We ran RPBE//rev-vdW-DF2 on the reaction CH3C* → CH3* + C* on Al/Cu-terminated η2-CuAl(001) (axes b < c < a) (remark: not checked against measurements) and found that its energy change of the surface reaction, each species adsorbed on its own is 0.22 eV.
When the conversion of adsorbed CH$_3$CH$_2$OH to adsorbed CH$_2$CH$_2$OH plus adsorbed hydrogen on Ru(0001) covered beforehand by 1.3 DMPD per nm² (1.59 nm² cell, dmpd: 2,4-dimethylpentadienyl) is calculated with RPBE//rev-vdW-DF2 (remark: not checked against measurements), the energy change of the surface reaction, each species adsorbed on its own is 0.19 eV.
When attack of O* on Rh(acac)* forming Rh(CH$_3$C(O)CHC(CH$_2$)O)* and OH* on rhodium (100) (acac: acetylacetonate) is calculated with optB88-vdW//rev-vdW-DF2 (remark: this method puts whole depositions too far uphill), the energy change of the surface reaction, each species adsorbed on its own is -0.40 eV.
When the elementary step CH$_2$CCHC* → CH$_2$CCC* + H* at the Co/Si-terminated (110) surface of CoSi$_2$ is calculated with optB88-vdW//rev-vdW-DF2 (remark: not checked against measurements), the energy change of the surface reaction, each species adsorbed on its own is 0.56 eV.
When the surface reaction Al(CH$_3$)$_2$Cl_ads → Al(CH$_3$)Cl_ads + CH$_3$_ads on Ni$_2$Al$_3$(10$\bar{1}$1), Al termination is calculated with rev-vdW-DF2 (remark: this method puts whole depositions too far uphill), the energy change of the surface reaction, each species adsorbed on its own is -0.25 eV.
When the reaction W-O + H2S → W-SH + H-O of one molecule with one W-O bond in glassy WO$_3$ (at one 1.7 Å bond picked for a low transition state, with the attacked W bonded to 4 O, and the leaving O to 1 W) is calculated with PBE0-D3(BJ) on r2SCAN+rVV10 geometries (remark: the same calculation in r2SCAN+rVV10 missed its lab check on reaction energies; a learned potential made the glass; other bonds change too; its cells are open ones, with large voids; the search is unsure in glasses with a metal; the attacked bond doesn't fully break), the reaction energy relative to the gas-phase molecule and the pristine glass (negative = exothermic) is -1.14 eV.
We ran r2SCAN+rVV10//rev-vdW-DF2 on CH$_3$N(C)CHCO(ads) → CH$_3$N(C)CH(ads) + CO(ads) on Co(0001) (remark: not checked against measurements) and found that its energy change of the surface reaction, each species adsorbed on its own is 0.27 eV.
We ran optB88-vdW//rev-vdW-DF2 on Pt(C$_2$H$_5$)F$_5$(ads) → Pt(C$_2$H$_4$)F$_5$(ads) + H(ads) on the Pt(111) surface (remark: this method puts whole depositions too far uphill) and found that its energy change of the surface reaction, each species adsorbed on its own is 0.38 eV.
When the reaction Ti(N(CH3)2)3(Cp)* → Ti(N(CH3)2)3* + (Cp)* on N/Ti-terminated TiN(100) is calculated with optB88-vdW//rev-vdW-DF2 (remark: this method puts whole depositions too far uphill), the energy change of the surface reaction, each species adsorbed on its own is -1.25 eV.
We ran r2SCAN+rVV10//rev-vdW-DF2 on cleavage of SiH$_3$CH$_3$* into SiH$_2$CH$_3$* + H* on a tetragonal MoSi$_2$(112) slab terminated by Si and pre-covered by 2.4 (CH$_3$)$_3$CN per nm² (supercell area of 1.65 nm²) (remark: not checked against measurements) and found that its energy change of the surface reaction, each species adsorbed on its own is -0.81 eV.
We ran r2SCAN+rVV10//rev-vdW-DF2 on the reaction AlH(Me-amd)* → Al(Me-amd)* + H* on Ni(111) (Me-amd: N,N'-dimethylacetamidinate) (remark: this method puts whole depositions too far uphill) and found that its energy change of the surface reaction, each species adsorbed on its own is -0.57 eV.
When the reaction AlH$_2$(CH$_3$O)* → AlH(CH$_3$O)* + H* on Al-terminated D023-ZrAl$_3$(110) is calculated with r2SCAN+rVV10//rev-vdW-DF2 (remark: this method puts whole depositions too far uphill), the energy change of the surface reaction, each species adsorbed on its own is 0.16 eV.